DFT results

r2SCAN+rVV10 shifted to the HSE06 gap predicts that YAuS2 in C2/c has a theoretical offset of the absorption onset above the band gap of 0.36 eV, a direct absorption onset at α = 10 μm⁻¹ of 3.03 eV, a direct contribution to the absorption coefficient at 589 nm of 0.00 per μm and a limiting efficiency of a 0.5-micrometre-thick solar cell based on the direct absorption spectrum of 8.1 %.
DFT-HSE06 gives AgZnF5 in P-1 a theoretical smallest valence-to-conduction band separation at the same k-point of 2.23 eV and a theoretical band gap in the presence of spin-orbit coupling of 2.11 eV.
r2SCAN+rVV10 shifted to the HSE06 gap predicts that CsPbPuCl6 in P1 has a direct absorption onset at α = 1 μm⁻¹ of 5.23 eV, a theoretical offset of the absorption onset above the band gap of 1.62 eV, a direct absorption onset at α = 10 μm⁻¹ of 6.02 eV, a direct contribution to the absorption coefficient at 589 nm of 0.00 per μm and a limiting efficiency of a 0.5-micrometre-thick solar cell based on the direct absorption spectrum of 0.1 %.
r2SCAN+U+rVV10 gives KVCl4 in I41/amd a ⟨V_Bader⟩(K) of 20.5 Å³, a ⟨V_Bader⟩(V) of 11.1 Å³ and a ⟨V_Bader⟩(Cl) of 36.7 Å³.
DFT-r2SCAN gives Ru2CrSi in Fm-3m a first-neighbor distance r(Ru–Cr) of 2.55 angstrom and a first-neighbor distance r(Ru–Si) of 2.55 angstrom.
r2SCAN+rVV10 gives C32H26N2O2S4 in P-1 a stiffness matrix element C11 of 23.4 GPa, a stiffness matrix element C12 of 9.1 GPa, a stiffness matrix element C13 of 7.8 GPa, a stiffness matrix element C22 of 15.5 GPa, a stiffness matrix element C23 of 8.6 GPa and a stiffness matrix element C33 of 18.4 GPa.
r2SCAN+rVV10 predicts that NbVCTe2 in P3m1 has an electric field gradient (EFG) V_zz at niobium nuclei of 0.78 ×10²¹ V/m², a niobium electric field gradient (EFG) asymmetry parameter of 0.00, an absolute value of eQV_zz/h at the niobium nucleus of 6.07 MHz, a highest Nb NQR frequency of 1.01 MHz, an electric field gradient (EFG) V_zz at vanadium nuclei of -0.62 ×10²¹ V/m² and a vanadium electric field gradient (EFG) asymmetry parameter of 0.00.
r2SCAN+rVV10 gives BiAuF8 in P21/m a stiffness matrix element C44 of 12.4 GPa, a stiffness matrix element C55 of 19.9 GPa, a stiffness matrix element C66 of 14.3 GPa, a stiffness matrix element C15 of 3.7 GPa, a stiffness matrix element C25 of -3.5 GPa and a stiffness matrix element C35 of 4.1 GPa.
r2SCAN + spin-orbit coupling predicts that AgCu2Cl6 in P-1 has a μ_orb of Ag (spins ∥ [0.59 −0.01 1]) of 0.029 μB, a μ_orb of Cu (spins ∥ [0.59 −0.01 1]) of 0.026 μB, a μ_orb of Ag (spins ∥ [0.92 1 −0.91]) of 0.081 μB and a μ_orb of Cu (spins ∥ [0.92 1 −0.91]) of 0.028 μB.
DFT-r2SCAN predicts that NbFeRuZn in I-4m2 has a wavelength of the reflectance dip of 540 nm and a reflectivity at the dip wavelength of 52 %.
DFT-HSE06 predicts that ScRhPtSn in I-4m2 has a theoretical energy band gap of 0.00 eV.
DFT-r2SCAN gives CsNaThF6 in P-3 a mean atomic volume of 16.9 Å^3/atom.
DFT-r2SCAN gives Hf2TiAg in P4/mmm a real part of the dielectric constant at a wavelength of 633 nm of -12 and an imaginary relative permittivity (2nk) at 633 nm of 29.
r2SCAN+U predicts that Ba3Mn2ScO9 in P63/mmc has a ρλ figure of merit along the worst transport axis of 73.1 ×10⁻¹⁶ Ω m² and a transport spin polarization P_t of -98 %.
r2SCAN + spin-orbit coupling predicts that KIBr4 in I4/mcm has a VB spin splitting of 0.00 meV, a spin-splitting coefficient α_VB of 0.00 eV Å, a conduction band spin-splitting energy of 0.00 meV and a spin-splitting parameter α of the conduction band of 0.00 eV Å.
r2SCAN+rVV10 gives ScAlCl6 in C2 an average net Bader charge per Sc atom of 2.01 e, an average net Bader charge per Al atom of 2.47 e and an average net Bader charge per Cl atom of -0.75 e.